First-principles data

Q: What does HSE06 give for the Mg_Hf-Sn_Hf associate in monoclinic hafnium oxide (charge -1, spin 1/2, about C1 symmetry, nucleus: O with 3 Hf at 2.03 to 2.16 Å, 2.81 Å from the atom with the most spin) (remark: this charge is never the stable one)?
A: The isotropic ¹⁷O hyperfine coupling a is -6.97 MHz, the axial ¹⁷O hyperfine coupling b (A∥ = a + 2b) is -6.63 MHz, the quadrupole coupling eQVzz/h of ¹⁷O is -1.09 MHz, the field-gradient asymmetry η is 0.65, the net spin on the atom (in its Voronoi cell) is 0.036 electrons and the net s spin on the atom (in its PAW sphere) is 0.001 electrons.

Q: What does HSE06 give for the Hf_Al-Si_Al associate in theta-alumina (space group C2/m) (charge +1, spin 1/2, on the Al site with 4 O at a mean 1.77 Å and the Al site with 6 O at a mean 1.93 Å, about Cs symmetry, nucleus: O with 1 Si at 1.63 Å and 2 Al at 1.97 Å, 3.4 Å from the atom with the most spin) (remark: this charge is never the stable one)?
A: The isotropic ¹⁷O hyperfine coupling a is -27.2 MHz, the axial ¹⁷O hyperfine coupling b (A∥ = a + 2b) is -2.15 MHz, the quadrupole coupling eQVzz/h of ¹⁷O is -3.90 MHz, the field-gradient asymmetry η is 0.88, the net spin on the atom (in its Voronoi cell) is 0.036 electrons and the net s spin on the atom (in its PAW sphere) is 0.003 electrons.

Q: What does HSE06 give for F on O's site next to Sc on Zr's site in monoclinic ZrO2 (space group P21/c) (charge +1, spin 1/2, on the O site with 3 Zr at a mean 2.09 Å, about C1 symmetry, nucleus: O with 3 Zr at 2.06 to 2.15 Å, 2.72 Å from the atom with the most spin)?
A: The isotropic ¹⁷O hyperfine coupling a is -4.71 MHz, the axial ¹⁷O hyperfine coupling b (A∥ = a + 2b) is -6.64 MHz, the quadrupole coupling eQVzz/h of ¹⁷O is 0.72 MHz, the field-gradient asymmetry η is 0.84, the net spin on the atom (in its Voronoi cell) is 0.037 electrons and the net s spin on the atom (in its PAW sphere) is 0.001 electrons.